First-principles data

Tc2NiCsO8 (space group P-1, triclinic) | r2SCAN+U | J_s 0.055 T | degree of spin polarisation at the Fermi energy -100 %
BaWF7 (space group P21/c) | r2SCAN+U | J_s 0.084 T
Eu3GeO5 (space group Cmc2_1, orthorhombic) | r2SCAN meta-GGA | J_s 1.82 T | degree of spin polarisation at the Fermi energy 100 %
Zr3TeI7 (space group P3m1) | r2SCAN+rVV10 | J_s 0.089 T
Y6AlTe2 (space group P-62m) | r2SCAN+rVV10 | J_s 0.13 T | degree of spin polarisation at the Fermi energy -32 %
Np2K5F12 (space group C2/m, monoclinic) | r2SCAN meta-GGA | J_s 0.23 T | degree of spin polarisation at the Fermi energy 100 %
Mo2O13P3 (space group P-1, triclinic) | r2SCAN+U | J_s 0.045 T
PuCsSiS4 (space group P-1, triclinic) | r2SCAN+rVV10 | J_s 0.31 T